At the r2SCAN+U level, the (10-10) surface plane of trigonal Al1 Fe1 O6 Te1 (P-31c) shows an E_surf of 1.3 J m-2.
According to r2SCAN, the (104) surface plane of tetragonal Er1 Mn2 Si2 (I4/mmm) has an E_surf of 1.8 J m-2.
According to r2SCAN+rVV10, the (131) surface plane of orthorhombic Ca2 Cu1 Ni2 (Cmce) (no spin) has an E_surf of 1.2 J m-2.
According to r2SCAN, the (001) surface of Hf8C4N3 (C2/m) has an E_surf of 1.9 J m-2.
According to r2SCAN+rVV10, the (010) surface plane of orthorhombic Cl3 I1 Nb1 (Immm) has an E_surf of 0.1 J m-2.
At the r2SCAN level, the (10-10) surface plane of hexagonal As1 H1 Zr1 (P-6m2) shows an E_surf of 1.8 J m-2.
At the r2SCAN level, the (111) surface plane of monoclinic C4 Ca3 Rh1 (C2/m) shows an E_surf of 0.7 J m-2.
According to r2SCAN, the (100) surface plane of tetragonal Al4 In4 Mn4 Y1 (I4/mmm) has an E_surf of 1.0 J m-2.
At the r2SCAN level, the (11-20) surface of Zn3In2Se6 (R3) shows an E_surf of 0.4 J m-2.
At the r2SCAN level, the (001) surface plane of tetragonal Mo1 Pd7 (I4/mmm) shows an E_surf of 1.6 J m-2.
At the r2SCAN+rVV10 level, the (102) surface of La3As2O (Pnma) (remark: perhaps lowered by a distortion) shows an E_surf of 1.0 J m-2.
According to r2SCAN, the (110) surface of Sr2TmTaO6 (Imm2) (remark: perhaps lowered by a distortion) has an E_surf of 1.5 J m-2.
At the r2SCAN+rVV10 level, the (111) surface of Cs3LuI6 (C2) (remark: perhaps lowered by a distortion) shows an E_surf of 0.2 J m-2.
At the r2SCAN level, the (001) surface of KTbTe4 (P4/nbm) shows an E_surf of 0.3 J m-2.
At the r2SCAN level, the (11-20) surface plane of CuPt-ordered GaAlAs2 shows an E_surf of 0.8 J m-2.
According to r2SCAN, the (11-23) surface plane of hexagonal Al3 Hf2 Ta2 (P6/mmm) has an E_surf of 2.4 J m-2.
At the r2SCAN+U level, the (10-12) surface plane of trigonal Mn4 O9 Ta2 (P-3c1) shows an E_surf of 0.9 J m-2.
According to r2SCAN, the (10-10) surface plane of hexagonal Ge1 Y2 (P-62m) has an E_surf of 1.1 J m-2.
According to r2SCAN, the (230) surface plane of monoclinic Ag2 Ge1 Mg1 S4 (Pc) (remark: perhaps lowered by a distortion) has an E_surf of 0.4 J m-2.
At the r2SCAN level, the (100) surface plane of cubic Cr4 Fe1 Mg1 O8 (F-43m) (remark: may be polar) shows an E_surf of 1.8 J m-2.
According to r2SCAN+rVV10, the (110) surface plane of orthorhombic Ga1 Mg2 N4 Sb1 (Pmn2_1) has an E_surf of 1.6 J m-2.
According to r2SCAN+U, the (100) surface of Sr2NiMoO6 (I4/m) has an E_surf of 1.1 J m-2.
According to r2SCAN, the (100) surface plane of γ-titanium monoaluminide (P4/mmm) has an E_surf of 2.1 J m-2.
At the r2SCAN level, the (11-1) surface plane of double perovskite Ca2AlTaO6 shows an E_surf of 1.5 J m-2.
At the r2SCAN level, the (112) surface of BaW2O6 (C2/m) shows an E_surf of 0.7 J m-2.
According to PBEsol, the (111) surface plane of A15 Mo3Ir has an E_surf of 3.2 J m-2.
At the r2SCAN level, the (011) surface plane of orthorhombic Hg1 N2 Si1 (Pna2_1) (remark: may be polar) shows an E_surf of 1.6 J m-2.
At the r2SCAN level, the (101) surface plane of tetragonal Si1 Ta3 (P4_2/n) shows an E_surf of 2.9 J m-2.
According to r2SCAN+rVV10, the (31-1) surface plane of monoclinic Cu2 Se2 Sn1 Te2 Zn1 (C2) has an E_surf of 0.5 J m-2.
At the r2SCAN+rVV10 level, the (110) surface plane of monoclinic diindium tritelluride (Cc) shows an E_surf of 0.5 J m-2.
At the PBEsol level, the (103) surface plane of tetragonal Pd3 Pt2 (I4/mmm) shows an E_surf of 1.9 J m-2.
At the r2SCAN level, the (01-12) surface plane of rhombohedral Hf1 Ta1 W3 Zr1 (R3m) shows an E_surf of 3.1 J m-2.